{"formula": "TaCaSbO6", "sg": "P-31c", "xc": "DFT-r2SCAN", "rigidity modulus [GPa]": 53.5, "Young modulus [GPa]": 138, "lateral contraction ratio ν": 0.29, "volumetric mass density [g/cm3]": 6.05, "bulk modulus B [GPa]": 95.3, "universal elastic anisotropy (A_U)": 0.95}
{"formula": "BiRh2Sb", "sg": "P-6m2", "xc": "DFT-r2SCAN", "spectral width of the indefinite-permittivity range [eV]": 0.00, "mean ε2 over 800–2500 nm (interband only, no Drude term)": 26}
{"formula": "Pt3CuZn2", "sg": "P4/mmm", "xc": "DFT-r2SCAN", "L* value": 80, "redness (a*)": 0.00, "b* value": 2, "CIELAB chroma": 2}
{"formula": "MgAg2GeSe4", "sg": "I-4", "xc": "r2SCAN+rVV10", "bulk modulus K [GPa]": 53}
{"formula": "SrSn2P2", "sg": "P-3m1", "xc": "r2SCAN+rVV10", "interband threshold energy E_ib [eV]": 1.23, "solar absorptance at zero transmittance [%]": 61, "visible transmittance T_vis at a film thickness of 10 nm [%]": 39, "spectral width of the indefinite-permittivity range [eV]": 0.00, "mean ε2 over 800–2500 nm (interband only, no Drude term)": 0.99}
{"formula": "K3V5O14 (potassium pentavanadate)", "sg": "P31m", "xc": "DFT-r2SCAN", "Pugh ratio (K/G)": 2.09, "longitudinal sound velocity [km/s]": 4.87, "speed of sound (transverse waves) [km/s]": 2.63, "Debye velocity [km/s]": 2.94, "Debye temperature (Θ_D) [K]": 355, "amorphous limit of the lattice thermal conductivity [W/m·K]": 0.93}
{"formula": "Sr2Pd6GeBi", "sg": "C2/m", "xc": "DFT-r2SCAN", "absorption cross section per particle volume (C_abs/V) for a small sphere immersed in water, 400 to 700 nm [μm²/μm³]": 19, "absorption cross section per particle volume (C_abs/V) for a small sphere immersed in water, 700 to 1350 nm [μm²/μm³]": 7.4}
{"formula": "Ca3KSbO6", "sg": "R-3c", "xc": "DFT-r2SCAN", "energy offset between the first and second valence bands [eV]": 0.00}
{"formula": "RaNi3V2O10H2", "sg": "R-3m", "xc": "DFT-HSE06", "calculated minimum direct band gap [eV]": 3.92, "calculated electronic band gap E_g with SOC included [eV]": 3.89}
{"formula": "SnIr2Zr2Li2Ge", "sg": "P-4m2", "xc": "DFT-r2SCAN", "electron effective mass for density of states calculations [m_e]": 3.7, "300 K effective density of conduction-band states N_C [cm^-3]": 1.8e+20, "gap to the next-higher conduction band [eV]": 0.00, "effective hole mass [m_e]": 0.79, "effective hole mass for density of states calculations [m_e]": 1.6, "effective density of states in the valence band at 300 K [cm^-3]": 5e+19}
{"formula": "AuGe2S2", "sg": "C2/m", "xc": "r2SCAN+rVV10", "remark": "elastically unstable", "elastic stiffness C44 [GPa]": -13.9, "elastic stiffness C55 [GPa]": 15.9, "elastic stiffness C66 [GPa]": 2.3, "elastic stiffness C15 [GPa]": -3.5, "elastic stiffness C25 [GPa]": 10.0, "elastic stiffness C35 [GPa]": 1.5}
{"formula": "Zn2PtIrCo2Ti2", "sg": "P-4m2", "xc": "DFT-r2SCAN", "absolute local spin moment on Co including SOC [μ_B]": 1.41}
{"formula": "Ba4Te2SeS", "sg": "P2/m", "xc": "r2SCAN+rVV10", "average net Bader charge per Ba atom [e]": 1.43, "average net Bader charge per Te atom [e]": -1.39, "average net Bader charge per Se atom [e]": -1.44, "average net Bader charge per S atom [e]": -1.49}
{"formula": "Ni2FeCr", "sg": "P4/mmm", "xc": "DFT-r2SCAN", "3d orbital population per Cr atom (occupied states)": 5.1, "DOS-weighted average of E − E_F over occupied Cr 3d states [eV]": -2.77, "3d orbital population per Fe atom (occupied states)": 6.6, "DOS-weighted average of E − E_F over occupied Fe 3d states [eV]": -3.73, "3d orbital population per Ni atom (occupied states)": 8.9, "DOS-weighted average of E − E_F over occupied Ni 3d states [eV]": -2.38}
{"formula": "Rh5Zr2Sb", "sg": "Pbam", "xc": "DFT-HSE06", "calculated band gap [eV]": 0.0}
{"formula": "VPd8Pt2", "sg": "C2/m", "xc": "DFT-r2SCAN", "enthalpy of formation [eV/atom]": -0.1}
{"formula": "InPt7Ca2P3", "sg": "I-4m2", "xc": "DFT-r2SCAN", "electronic density of states N(E_F) with SO coupling [per eV per atom]": 0.30}
{"formula": "FeNiO3", "sg": "R3", "xc": "r2SCAN+U", "net magnetization [Bohr magnetons per atom]": 0.4}
{"formula": "RuFeV6", "sg": "Cmmm", "xc": "DFT-r2SCAN", "spectral width of the indefinite-permittivity range [eV]": 0.00, "mean ε2 over 800–2500 nm (interband only, no Drude term)": 59}
{"formula": "ZrW2B4", "sg": "Immm", "xc": "DFT-r2SCAN", "worst-axis resistivity scaling figure of merit ρ_0 × λ [×10⁻¹⁶ Ω m²]": 12.2}
{"formula": "Mn8Mo3Hf", "sg": "P3m1", "xc": "DFT-r2SCAN", "remark": "metallic, and in good metals electrons carry most of the heat", "Pugh ratio (K/G)": 1.20, "longitudinal sound velocity [km/s]": 5.35, "speed of sound (transverse waves) [km/s]": 3.36, "Debye velocity [km/s]": 3.70, "Debye temperature (Θ_D) [K]": 455, "amorphous limit of the lattice thermal conductivity [W/m·K]": 1.1}
{"formula": "CoCeGeH", "sg": "P4/nmm", "xc": "DFT-r2SCAN", "average net Bader charge per Ce atom [e]": 1.60, "average net Bader charge per Co atom [e]": -0.22, "average net Bader charge per Ge atom [e]": -0.71, "average net Bader charge per H atom [e]": -0.67}
{"formula": "Ge2SiAs3", "sg": "C2/m", "xc": "r2SCAN+rVV10", "electron band mass [m_e]": 0.28}
{"formula": "HfCe3Rb3S8", "sg": "R-3m", "xc": "r2SCAN+rVV10", "electron eff. mass (ab plane) [m_e]": 0.65, "electron mass parallel to the c-axis [m_e]": 1.7}